Calculated properties

We ran PBEsol on rescaled r2SCAN geometries on a freestanding (100) thin film (t = 0.95 nm) of Mo (molybdenum) (Im-3m) (thickness 6 ML, temperature 300 K, current direction [001]) (remark: not checked against measurements) and found that its ballistic conductance per width (Fermi level shifted by -0.2 eV) is 14.9 G₀/nm, its ballistic conductance per width (Fermi level shifted by -0.1 eV) is 14.5 G₀/nm, its ballistic conductance per width (Fermi level shifted by +0.1 eV) is 11.2 G₀/nm and its ballistic conductance per width (Fermi level shifted by +0.2 eV) is 9.38 G₀/nm.